DD-PBE0 on HSE06 geometries gives the Sr$_{\mathrm{Zr}}$–V$_{\mathrm{O}}$ pair in monoclinic ZrO$_2$ (charge -1, spin 1/2, on the O site with 3 Zr at a mean 2.09 Å, about C1 symmetry, nucleus: Zr with 7 O at 2.04 to 2.29 Å, 3.53 Å from the atom with the most spin) (remark: hardly checked against measurements for such a metal; much of the isotropic part may be the PAW potential's error; the isotropic part is numerically unsure by about 3 MHz; the orbital term is left out, and may be large; the isotropic part lacks core polarization) an isotropic hyperfine parameter a for zirconium-91 of -9.77 MHz.